Formula; Symmetry; System; measured; Theory; Remark; Result
R8 Si; -; (0001) in-plane biaxial strain of +2%; -; DFT-PBE; -; lowest optical phonon at the zone centre (negative if imaginary) 137.7 cm⁻¹
rutile SnO2; P42/mnm; +3% uniaxial strain along [001]; -; DFT-PBEsol; -; lowest optical phonon at the zone centre (negative if imaginary) 111.0 cm⁻¹
CoSbS; P2_13; (001) in-plane biaxial strain of -2.4%; -; PW91; -; lowest optical phonon at the zone centre (negative if imaginary) 116.4 cm⁻¹
beta-Mg3As2; -; -; -; DFT-PBEsol; -; lowest optical phonon at the zone centre (negative if imaginary) 109.6 cm⁻¹
cubic SrZrO3; Pm-3m; -; -; PET-OMAD-S+D3(BJ) (machine-learned potential); -; lowest optical phonon at the zone centre (negative if imaginary) -80.71 cm⁻¹
LaRh3B; Pm-3m; +0.75% [001] uniaxial strain; -; MACE-MPA-0 (machine-learned potential); -; lowest optical phonon at the zone centre (negative if imaginary) 98.65 cm⁻¹
MgBi; P-6m2; biaxially strained by +2% in the (0001) plane, cell otherwise fixed; -; DFT-r2SCAN; doubtful: it relaxed to a cell whose proportions differ from the given one's by over 8%; lowest optical phonon at the zone centre (negative if imaginary) 124.3 cm⁻¹
AcH2; Fm-3m; -2.25% [111] uniaxial strain; -; SevenNet-l3i5 (machine-learned potential); -; lowest optical phonon at the zone centre (negative if imaginary) 714.2 cm⁻¹
MnCl2; -; two-dimensional (2D) nanosheet; -; DFT-r2SCAN; -; lowest optical phonon at the zone centre (negative if imaginary) 137.4 cm⁻¹
InAlAsSb; R3m; -; -; DFT-PBE; -; lowest optical phonon at the zone centre (negative if imaginary) 45.68 cm⁻¹
β-CuGaO2; -; -; -; DFT-PBEsol; -; lowest optical phonon at the zone centre (negative if imaginary) 60.33 cm⁻¹
SnGeO4; Cmmm; -0.75% [010] uniaxial strain; -; PET-MAD-S 1.6 (machine-learned potential); -; lowest optical phonon at the zone centre (negative if imaginary) 134.8 cm⁻¹
CaZnTi2O6; P4/mmm; -; -; MACE-MPA-0 (machine-learned potential); -; lowest optical phonon at the zone centre (negative if imaginary) -158.9 cm⁻¹
Sc3AlN4; P4/mmm; -; -; PET-OMat-S (machine-learned potential); -; lowest optical phonon at the zone centre (negative if imaginary) -82.93 cm⁻¹
Sr2TiRuO6; I4/m; -; -; MACE-MPA-0 (machine-learned potential); -; lowest optical phonon at the zone centre (negative if imaginary) 14.38 cm⁻¹
2H-WSe2; -; biaxially strained by +1.6% in the (0001) plane, cell otherwise fixed; unstrained WSe2 (P63/mmc): refractive index = 4.5 (at 589 nm, only one index listed); PBE+D3(BJ); -; "lowest optical phonon at the zone centre (negative if imaginary) 23.81 cm⁻¹; mean electronic relative permittivity 13.07; long-wavelength refractive index (mean over directions) 3.616"
2H-GaSb; -; +1.2% [11-20] uniaxial strain; -; DFT-r2SCAN; -; lowest optical phonon at the zone centre (negative if imaginary) 38.64 cm⁻¹
MoTe2; -; two-dimensional (2D) nanosheet, in-plane εxx = εyy = +1%; -; DFT-PBE; -; lowest optical phonon at the zone centre (negative if imaginary) 113.6 cm⁻¹
NaTi2CP; P4mm; -; -; DFT-PBEsol; -; lowest optical phonon at the zone centre (negative if imaginary) 102.6 cm⁻¹
L12 LuGa3; -; under uniaxial strain of +4.5% in the [111] direction, other dimensions fixed; -; PET-OMat-S (machine-learned potential); -; lowest optical phonon at the zone centre (negative if imaginary) 64.54 cm⁻¹
CdSc2O4; Fd-3m; -; -; DFT-PBE; -; "lowest optical phonon at the zone centre (negative if imaginary) 120.7 cm⁻¹; mean electronic relative permittivity 4.589; long-wavelength refractive index (mean over directions) 2.142; birefringence (extraordinary less ordinary index) 0.000"
Sn2GeSi5; Cmm2; -; -; PET-OMat-S (machine-learned potential); -; lowest optical phonon at the zone centre (negative if imaginary) 63.33 cm⁻¹
Ag2ZnO4; I4_1/amd; in the unit cell of Cu2ZnO4; -; DFT-PBEsol; -; lowest optical phonon at the zone centre (negative if imaginary) 10.25 cm⁻¹
In2AsSb; P3m1; -; -; DFT-r2SCAN; -; lowest optical phonon at the zone centre (negative if imaginary) 35.29 cm⁻¹